{"formula": "nickel monosilicide", "sg": "Pnma, orthorhombic", "case": "Ag dopant on a Si site", "xc": "optB86b-vdW on r2SCAN geometries", "remark": "not checked against measurements", "Ag impurity formation energy, referenced to bulk Ag and bulk Si [eV]": 1.68}
{"formula": "Ti", "sg": "P63/mmc", "case": "interstitial N, most stable site, N next to 6 Ti, N taken from N2 gas", "xc": "RPBE on rescaled r2SCAN geometries", "remark": "the same calculation in r2SCAN missed its lab check on heats of solution", "energy of solution ΔE_sol (ZPE not included) [eV]": -3.39, "solution energy E_sol with r²SCAN ZPE [eV]": -3.36}
{"formula": "titanium trialuminide", "sg": "I4/mmm, tetragonal", "case": "B trapped at a vacancy of Ti, B next to 5 Al and 3 Ti, host Al displaced off the lattice sites, including the vacancy's formation, B taken from α-rhombohedral B, removed Ti referred to the pure element", "xc": "RPBE on rescaled r2SCAN geometries", "remark": "not checked against measurements; a site further from the vacancy may bind it more", "energy of solution ΔE_sol (ZPE not included) [eV]": 3.23}
{"formula": "interstitial K atom in organosilicate glass (SiCOH) with one methyl per three Si atoms", "case": "charge +1, Fermi level at mid-gap, mean over cells' lowest sites", "xc": "DD-PBE0 on r2SCAN geometries", "remark": "not checked against measurements; the glass is a bond-switching model", "E_sol (ref. free K atom) [eV]": -3.21}